Compound  Space group  Case  Method  Theoretical max. energy gap near EF [eV]  Theoretical occupied-unoccupied gap [eV]  net spin magnetization integrated over the cell [Bohr magnetons]  Maximum site-projected spin moment [Bohr magnetons]
Ca2H2ClBr  P4mm  S substituting for Cl, 1 in 4  HSE06 hybrid DFT  2.906  1.274  0.999  0.458